| Compound | Space group | System | Functional | Remark | Result |
|---|---|---|---|---|---|
| monoclinic HfO2 | - | Si_Hf–Li_i, charge -1, C1 symmetry, atom: the defect's Si, with 3 O and 1 Li as neighbours | r²SCAN | - | on-site force constant along the stiffest axis (all other atoms fixed) 31.3 eV/Å²; on-site IFC (intermediate axis, other atoms fixed) 23.9 eV/Å²; lowest eigenvalue of the single-atom Hessian (all other atoms frozen) 17.5 eV/Å² |
| methylated a-SiO2 representing SiOCH, with surface densities of 2.8 nm⁻² for Si-CH3 and 1.4 nm⁻² for OH | - | (tert-butyl)phosphine adsorbed, A = 1.45 nm², P = 10 Pa | transition-state theory on ωB97M-V//r²SCAN+rVV10 | not checked against measurements; one patch of a glass that a learned potential made; the slab may have a lower form | log10 θeq of the intact molecule at 250 °C, neglecting reactions -6.9 |
| diamond-cubic Ge | Fd-3m | Si on Ge's site, at the measured lattice, charge 0, Td symmetry, local vibrational mode: the only one, 3-fold degenerate | RPBE | - | harmonic vibrational frequency (64-site supercell, single k-point) 388 cm-1 |
| bare Si(100) slab with p(2×2) dimer buckling | - | C atom (bonded to H and 2 C, and to Si of the surface; one of 2 alike) of intact adsorbed thiophene, θ = 0.85 nm⁻² | PBEsol ΔSCF on r²SCAN+rVV10 geometries | not checked against measurements | core-level C 1s binding-energy shift (relative to C bonded to H and 2 C in gaseous thiophene) -1.20 eV |
| low-density a-InGaZnO4 model with ρ = 5.24 g·cm⁻³ | - | In atom (bonded to 5 O; 3.80 Å from the defect) at an O vacancy (charge +2; the missing O was bonded to 2 In and 2 Zn; nearest metals In at 2.4 Å, Zn at 2.4 Å, Zn at 2.5 Å, In at 2.7 Å and Ga at 3.4 Å) | HSE06 on r²SCAN geometries | such values missed their lab check, which had only other elements; a learned potential made the glass | quadrupole coupling constant C_Q of ¹¹⁵In 118 MHz |
| H-covered Ru(0001) (θ = 1 ML, fcc sites) | - | N atom (bonded to 2 C) of intact adsorbed 1,2,4-triazole, θ = 0.99 nm⁻² | r²SCAN on r²SCAN+rVV10 geometries | a charge-transfer final state, so the main line may lie higher | Bader charge on core-ionised N, counting the hole's positive charge -1.16 e; Bader electrons gained by the adsorbate upon core-hole creation (overestimates the charge transfer) 0.59 |
| clean tungsten (110) surface | - | reaction Hf(NEtMe)4 → C12H31HfN4* + H* (by C-H scission; Hf(NEtMe)4 = tetrakis(ethylmethylamido)hafnium), A = 1.13 nm², P = 10 Pa | transition-state theory on optB88-vdW//r²SCAN+rVV10 | r2SCAN+rVV10 missed its lab check on sticking probabilities; crowded by its periodic images | Arrhenius activation energy for reaction from the adsorbed state (250 °C) 0.36 eV; log10(k/s⁻¹) from the adsorbed state at 250 °C 9.4; log10(k_rev/s⁻¹) at 250 °C 2.0; log10 of the reaction probability at 250 °C 0.0 |
| Ti(CH3)Cl3 on (131)-oriented C54 TiSi2 with a mixed Si/Ti terminating layer (crystal axes chosen so that a < b < c) | - | - | optB88-vdW//rev-vdW-DF2 | the same calculation in rev-vdW-DF2 missed its lab check on binding energies; some starts fell apart, so it may be short-lived | harmonic ΔG_ads at 200 °C, 10 Pa -1.66 eV; harmonic ΔG_ads at 300 °C, 10 Pa -1.37 eV; harmonic ΔG_ads at 400 °C, 10 Pa -1.08 eV |
| ferroelectric o-phase (Pca21) HfO2 (111) layer between two grounded Ru (0001) contacts | - | 6 cation planes thick, hcp Ru strained to fit the film, abrupt single-domain model, polarization counted from cubic fluorite, polarized from bottom to top, with one O vacancy just above cation plane 1 from the bottom (by its place in the cubic fluorite), on a site that is fourfold in the bulk, one per 45 Å², neutral cell | RPBE on r²SCAN+rVV10 geometries | not checked against measurements | formation energy of a vacancy with respect to O2 at 0 K, without correction 4.16 eV |
| the reaction CH2C(O)CHCO* → CHC(O)CHCO* + H* on Co(0001) | - | - | RPBE//rev-vdW-DF2 | not checked against measurements | surface reaction energy ΔE, each adsorbate in its own cell 0.43 eV |
| dissociation of adsorbed CH3CH2CH2 into adsorbed CH3CH2CH and H on Rh(111) | - | - | harmonic transition-state theory on r²SCAN+rVV10//rev-vdW-DF2 | the same calculation in rev-vdW-DF2 missed its lab check on barriers; the slab's lower magnetic state isn't used | log10 of the rate constant of the forward reaction in s⁻¹ at 200 °C 11.2; log10 of the rate constant of the forward reaction in s⁻¹ at 300 °C 11.6; log10 of the rate constant of the forward reaction in s⁻¹ at 400 °C 11.8; log10 of the reverse rate constant in s⁻¹ at 300 °C, per site at unit coverages 6.7 |
| Cu | Fm-3m, No. 225 | surface step with line direction [1-12] on the (110) plane, vicinal (7 5 -1), 6.2 Å terraces, step height 1 ML, no reconstruction, Cu site with CN = 8 for r_cut = 3.03 Å | PBEsol | - | atomic shift from the bulk-truncated position perpendicular to the vicinal plane (positive toward the vacuum) -0.02 Å; average bond length change relative to bulk -1.1 %; εd − EF (occupied states only) -2.48 eV |
| V_O centre in the near-interface region of the Al2O3/4H-SiC(0001) system | - | depth 2.2 Å in a-Al2O3 from interface 2 with the C face (000-1) of 4H-SiC, site with 3 Al neighbours | HSE06 | one site in one model; shallow levels aren't counted; includes a wider rearrangement of the stack; a lower structure may be missing | equilibrium defect charge at EF − EV = 0, referenced to the 4H-SiC valence band 2 e; stable charge state at the CBM of 4H-SiC 0.00 e |
| C | Fd-3m | Re on C's site, with the pure elements as reservoirs | rev-vdW-DF2 with HSE06 band edges | not converged with the cell's size; not checked against measurements | ΔHf (EF = E_VBM + Eg/2) 12.89 eV; favored charge state for the Fermi level at the gap center 0.00 e |